Calculated properties

| Crystal | Space group | Case | Functional | Remark | Result |
|---|---|---|---|---|---|
| one Cr adatom at the A step of Ag(111), the step with a square microfacet | - | - | transition-state theory on RPBE with r2SCAN+rVV10's prefactor | the same calculation in r2SCAN+rVV10 missed its lab check on barriers | step-down hop rate per path at 25 °C 480000 s⁻¹; step-down hop rate per path at 100 °C 1e+07 s⁻¹; step-down hop rate per path at 250 °C 3.3e+08 s⁻¹; step-down hop rate per path at 400 °C 2.3e+09 s⁻¹ |
| SiO2(101) (α-cristobalite, single SiOH: 4.9 nm⁻²) | - | C atom (in C4H12NO3Si; bonded to 3 H and C; C-C 1.51 Å) of the adsorbed product of the step O-SiH2(NEt2)* + O3 → O-SiH2(NEtCHMe-OOOH)* (earlier: SiH2(NEt2)2 binds at O-H and loses NEt2 as HNEt2), coverage 0.61 × 10¹⁴ cm⁻² | r2SCAN on r2SCAN+rVV10 geometries | the product may have lower forms | C Bader charge (ground state) 0.02 e; Bader charge of C with the core hole (hole charge included) -1.10 e; number of electrons gained by the adsorbate on core-hole formation from Bader analysis, which overestimates the charge transfer 0.06 |
| monoclinic ZrO2 | P21/c | Al on Zr's site next to C on O's site, charge +2, at a 3-fold site of O, C1 symmetry | PBEsol at r2SCAN's lattice | - | mean C–O distance (defect C to 2 O neighbours) 1.359 Å; mean Al–O distance (defect Al to 3 O neighbours) 1.876 Å |
| amorphous In-Ga-Zn-O (In:Ga:Zn = 1:2:1) | - | O atom (bonded to 1 In, 2 Ga and 1 Zn; 2.96 Å from the defect) at an O vacancy with one H 3.3 Å away (charge -1; as H on metal; the missing O was bonded to 2 Ga and 1 Zn; the metals nearest to the vacant site are In at 1.5 Å, Ga at 1.8 Å, Zn at 2.1 Å, In at 3.2 Å and Ga at 3.3 Å) | r2SCAN | not checked against measurements; a learned potential made the glass; metals trap two of the electrons, and in HSE06 such forms are almost never as stable as charge +1; without the cell's charged background, about 0.2 eV higher per unit of positive charge; with the core hole its sign may differ | O 1s binding energy shift in the initial-state approximation, relative to the O mean in the pristine film 0.19 eV; defect-induced initial-state shift in the O 1s binding energy of the same atom -0.03 eV |
| 2H-WSe2 (P63/mmc) substitutionally doped with chlorine to 5.0×10²⁰ cm⁻³ (1.56% of the selenium sites) | - | layered bulk, neutral dopants in a periodic supercell, undoped r2SCAN+rVV10 lattice parameters, without SOC | r2SCAN on r2SCAN+rVV10 geometries | not checked against measurements | change in energy on doping of the lowest level arising from the conduction band edge splitting -0.071 eV; unfolded spectral weight of the lowest component of the split conduction band minimum 67 %; shift of the second-lowest split CBM level upon doping -0.018 eV; spectral weight (split conduction band edge, 2nd-lowest level) 27 % |
| scandium trialuminide | Pm-3m, #221 | random substitution of aluminum by copper, Al-site fraction 4%, overall site fraction 2.9/100, no phonons, direction-averaged | LDA + Kubo-Greenwood on PBEsol geometries | - | residual (zero-temperature) resistivity 9.9 μΩ·cm; ratio of residual resistivity ρ0 to defect content 3.4 μΩ cm per % of sites |
| one iridium atom adsorbed on a 1T-phase HfSe2 monolayer | - | - | r2SCAN+rVV10 | - | nearest-neighbor Se distance at the saddle point of the minimum-barrier hop 2.34 Å; hTS of the easiest hop (zero at the clean surface's outermost atom) 0.04 Å; Bader charge at the transition state for the most favourable hop -0.43 e; magnitude of the adatom's Hirshfeld spin moment at the transition state of the lowest-barrier hop 0.48 Bohr magnetons |
| gallium(III) nitride | P6_3mc, #186 | Co substituting for Ga at an a-type threading edge dislocation (TED), Burgers vector 1/3⟨11-20⟩, line along [0001], glide plane (1-100), core structure: 5/7 ring, one defect per 10.4 Å of line | HSE06 on r2SCAN geometries | the same calculation in r2SCAN missed its lab check in Si | Eb to the dislocation (Eb > 0 attractive), EF − E_VBM = 1.6 eV 1.79 eV; Eb to the dislocation (Eb > 0 attractive), EF − E_VBM = 2.8 eV 0.55 eV |
| reaction [Ge(OH)5]⁻ + C6H6O ⇌ [Ge(C6H5O)(OH)4]⁻ + H2O in aqueous solution | - | ligand, in any protonation state: phenolate | ωB97M-V/SMD//B3LYP-D4 with no outer waters | not checked against measurements, and ωB97M-V/SMD's mean absolute error on binding constants is 9.3 log units | logarithm of the equilibrium constant (log_10 K) at 25 °C 0.0; standard Gibbs energy of reaction (ΔrG°) at 25 °C 0.1 kJ mol⁻¹ |
| gaseous Sn(SiMe3)Cl3 | - | name: trichloro(trimethylsilyl)tin | binary-encounter-Bethe (BEB) theory on G0W0 levels//ωB97X-D3(BJ) | not checked against measurements | rate coefficient for ionization by electron impact (Maxwell–Boltzmann distribution, k_BT_e = 2 eV) 5.4e-16 m³/s; rate coefficient for ionization by electron impact (Maxwell–Boltzmann distribution, k_BT_e = 3 eV) 5.1e-15 m³/s; rate coefficient for ionization by electron impact (Maxwell–Boltzmann distribution, k_BT_e = 5 eV) 3.6e-14 m³/s; rate coefficient for ionization by electron impact (Maxwell–Boltzmann distribution, k_BT_e = 10 eV) 1.9e-13 m³/s |
| Ta(CH3O)3(NH2)2 + NH3 → Ta(CH3O)2(NH2)3 + CH3OH protolysis transition state in the gas phase | - | singlet reaction channel | ωB97X-D3(BJ) | - | imaginary frequency magnitude 737 cm^-1; Hirshfeld partial charge summed over the first reactant's atoms 0.02 e |
| tungsten carbide | P-6m2, #187 | WC-type phase, stretched in the [0001] direction under uniaxial stress conditions | r2SCAN | past the first instability in r2SCAN | ΔV/V0 at 15% tensile strain 10.2 %; ΔV/V0 at 17.5% tensile strain 12.0 %; ΔV/V0 at 20% tensile strain 13.7 %; ΔV/V0 at 22.5% tensile strain 15.1 %; ΔV/V0 at 25% tensile strain 16.4 %; ΔV/V0 at 27.5% tensile strain 17.7 % |
| the second transition state in the aqueous cleavage of the Si-O bond of Si(OSiH3)2(O⁻)-OSiH3 (a cluster model of SiO2 in an alkali) by water (helped by H3PO4) | - | 3 further explicit waters, etchant at 1 mol/L, associative path; at this point: H transfer | ωB97M-V/SMD//B3LYP-D4 | - | Si-O WBO (bond to leaving group) 0.52; charge of the central Si in Knizia's intrinsic atomic orbital scheme 1.86 e; IAO charge on the leaving O -0.99 e |
| bare Ir(111) | - | O atom (in O3Ru; bonded to Ru) of the adsorbed product of the step RuO4 → RuO3* + O*, coverage 0.98 per nm² | RPBE ΔSCF on r2SCAN+rVV10 geometries | not checked against measurements; the product may have lower forms | O 1s binding energy shift relative to O bonded to Ru in gas-phase RuO4 (work function of the adsorbate-free surface added) -4.40 eV |
| oxygen-vacancy–nitrogen complex near the interface of an amorphous HfO2 film on amorphous Al2O3 | - | 0.1 Å into the a-Al2O3 from interface 1 | TASK | one site in one model; a metastable level in HSE06; the glass itself may hold the carrier; the defect moves or rebonds away from this site; includes a wider rearrangement of the stack; an unsure charge correction; its depth differs with its charge; the same calculation in HSE06 missed its lab check | trap energy ET − EV for the +4/+3 transition, with respect to the a-HfO2 valence band 0.56 eV |
| bare Ru(0001) | - | band of the rock of CH3 bonded to N (2 modes per cell) at the reacting site after the step NMe2* → NMe* + CH3* (earlier: NMe2 is adsorbed alone), 1.0 nm² cell | rev-vdW-DF2 | not checked against measurements; the product may have lower forms | IR intensity per cell with the field normal to the surface 0.0 km/mol |
| Rh(111) with a quarter monolayer of O | - | - | r2SCAN+rVV10 | the slab's magnetism may be an artefact; the added element's arrangement is assumed | workfunction 5.8 eV |
| amorphous GaZnO_x (Ga/Zn = 1/5) | - | O atom (bonded to 4 Zn; to 3 Zn without the defect; 2.79 Å from the defect) at interstitial H (charge -1; as H on metal; nearest metals Zn at 1.6 Å, Zn at 1.7 Å, Ga at 3.3 Å, Zn at 3.4 Å and Zn at 3.5 Å) | r2SCAN | such values missed their lab check; a learned potential made the glass; usually not the lowest form at this charge; includes a lasting rearrangement of the glass | nuclear quadrupole coupling constant C_Q of ¹⁷O 1.38 MHz; EFG tensor asymmetry 0.71 |
| the reaction CH2N* → CH2* + N* on Al/Cu-terminated θ-CuAl2(101) | - | - | harmonic transition-state theory on optB88-vdW//rev-vdW-DF2 | the same calculation in rev-vdW-DF2 missed its lab check on barriers; the surface itself rearranges; a lower minimum than the products' lies just after the saddle | log10 of the reverse reaction rate per site in s⁻¹ at unit coverages and 300 °C -2.2 |
| SiMe4 adsorbed on a free monolayer of WSe2 | - | molecularly adsorbed at 0.66 per nm² | rev-vdW-DF2//r2SCAN+rVV10 | not checked against measurements | binding energy to the surface (negative if bound) -0.33 eV |
| cubic yttria | - | N_O–Ge_Y pair, charge +1, spin 1/2, on the Y site with 6 O at a mean 2.28 Å, about C1 symmetry, nucleus: O with 4 Y at 2.19 to 2.31 Å, 4.69 Å from the atom with the most spin | PBEsol on HSE06 geometries | - | isotropic hyperfine parameter a for ¹⁷O -3.40 MHz; uniaxial hyperfine constant b of the oxygen-17 nucleus (A∥ = a + 2b) -2.05 MHz; electric quadrupole interaction constant eQV_zz/h of O-17 -0.73 MHz; atomic spin population (Voronoi partitioning) 0.012 electrons |
| a-Al2O3 surface, F surface density 7.2 nm⁻² | - | ligand transfer F* + Ga(NMe2)3 → NMe2* + GaF(NMe2)2, which hands NMe2 to a top Al atom (originally bonded to 2 O and 2 F), surface unit cell of 1.11 nm² | r2SCAN+rVV10 | this method missed its lab check on barriers; a higher saddle may lie on the way; one patch of a glass that a learned potential made; the surface is metastable, as it has a lower form | energy barrier from the adsorbed state 1.09 eV; ETS relative to the separated reactants -1.08 eV; activation energy of the reverse reaction, measured from the adsorbed products 0.17 eV; overall activation barrier including product desorption (maximum energy increase from any state to a subsequent one) 2.44 eV |
| Ca-Nb co-doped wurtzite GaN with 16.7% Ca and 8.33% Nb on the cation sites | - | cell relaxed to zero stress, single Ga36Ca8Nb4N48 SQS, all units switched together via the layered hexagonal phase | LDA | the same calculation in r2SCAN+rVV10 missed its lab check; real films switch at far lower fields | Ec (intrinsic, max. path slope, forward) 30.8 MV/cm; intrinsic coercive field from the maximum slope of the switching path, backward 27.7 MV/cm |
| molybdenum phosphide | P-6m2, #187 | In diffusing by the vacancy mechanism, substitutional on the Mo site, paired with V_Mo | optB86b-vdW on r2SCAN geometries | not checked against measurements; a structure wasn't relaxed in its final electronic state | Eb(solute–vacancy), with Eb > 0 for attraction 0.37 eV |
| the reaction MoOCl4* → MoCl4* + O* on Si-terminated Mo3Si(110) precovered with 17.7 Mo per nm² | - | 1.35 nm² cell | harmonic transition-state theory on rev-vdW-DF2 | this method missed its lab check on clean surfaces' barriers; an adsorbed state may be short-lived; it may split as it lands; the saddle has no imaginary mode on a rigid slab; may be too fast, as any rise to the separated fragments isn't counted; a reactant or product has no intact minimum | log10(kf/s⁻¹) at 200 °C 10.8; log10(kf/s⁻¹) at 300 °C 11.1; log10(kf/s⁻¹) at 400 °C 11.3 |
| Si0.5Ge0.5(100)-(2×1), with one Cl on each dimer atom | - | recoil ejection of SiCl from the surface, kick 25° from the outward normal at a random open azimuth to the group SiCl as a whole, which has 3 Si-Ge bonds to the surface and whose Si lies 2.03 Å below the highest atom, 1.22 nm² cell at 0 K, one trajectory after a recoil of 7.851 eV | r2SCAN molecular dynamics | - | kinetic energy of the SiCl centre-of-mass motion normal to the surface after 135.42 fs 1.05 eV; kinetic energy of the SiCl centre-of-mass motion normal to the surface after 165.8 fs 0.82 eV; kinetic energy of the SiCl centre-of-mass motion normal to the surface after 200.35 fs 0.67 eV; kinetic energy of the SiCl centre-of-mass motion normal to the surface after 235.75 fs 0.61 eV |
| an O vacancy holding one H in amorphous In-Sn oxide (In:Sn = 1:1) | - | mean over sites | r2SCAN | a learned potential made the glass; not checked against measurements; the RPA puts such levels lower in energy; some of its traps are shallow in r2SCAN, and may ionise in a larger cell; leaves out sites that trap nothing; at some sites another trap is over 1 eV lower | (1+/1-) thermodynamic transition level below the conduction band edge -0.97 eV; Ec − E(+1/-1), both charge states taken after any downhill hop -1.33 eV |
| amorphous InGaO_x (In/Ga = 1/1) | - | O atom (bonded to 2 In and 1 Ga; 2.83 Å from the defect) at an O vacancy with one H 2.6 Å away (charge -1; as H on metal; the missing O was bonded to 2 In and 1 Ga; the metals nearest to the vacant site are Ga at 1.6 Å, In at 1.9 Å, In at 2.0 Å, Ga at 3.6 Å and In at 3.7 Å) | LAK on r2SCAN geometries | such values missed their lab check; a learned potential made the glass; metals trap two of the electrons, and in HSE06 such forms are almost never as stable as charge +1 | nuclear quadrupole coupling constant C_Q of ¹⁷O 4.85 MHz |
| TiSi2 | Fddd | free-standing 1.24 nm thick (010) film, with a the shortest axis and c the longest, 18 atomic layers, both faces Si-terminated and cut 0.72 Å above the next Ti layer, with 4.9 H atoms/nm² adsorbed in an ordered layer on the top face, 300 K, current along [100], by projection on atomic spheres | r2SCAN | - | ballistic conductance projected onto layer 12 from the top (Si), normalised to the total 1.5 %; ballistic conductance projected onto layer 13 from the top (Si), normalised to the total 1.4 %; ballistic conductance projected onto layer 14 from the top (Ti), normalised to the total 13.0 %; ballistic conductance projected onto layer 15 from the top (Si), normalised to the total 1.4 %; ballistic conductance projected onto layer 16 from the top (Si), normalised to the total 1.6 %; ballistic conductance projected onto layer 17 from the top (Ti), normalised to the total 16.9 % |
| near-interface Si dangling bond with three N back-bonds at Si3N4/GaN(1-100) | - | 4.5 Å into the a-Si3N4 from interface 1 | HSE06 | one site in one model; this method missed its lab check | disproportionation energy U_eff for 2 D^q → D^(q+1) + D^(q−1), q = 0 -0.03 eV |
| gallium(III) oxide | R-3c, #167 | corundum-type, [2-1-10] tensile loading, remaining stresses kept at zero | r2SCAN | past the first instability in r2SCAN | true axial stress σt under 11.6% tensile strain 25.3 GPa; true axial stress σt under 12.1% tensile strain 25.5 GPa; true axial stress σt under 12.5% tensile strain 25.3 GPa; true axial stress σt under 13.1% tensile strain 24.6 GPa; true axial stress σt under 13.8% tensile strain 22.9 GPa; true axial stress σt under 15% tensile strain 20.2 GPa |
| gaseous CoCp(CO)(CNMe)⁻ | - | doublet, anion of: carbonyl(cyclopentadienyl)(methyl isocyanide)cobalt | ωB97X-D3(BJ) | - | E_ZPE 3.700 eV |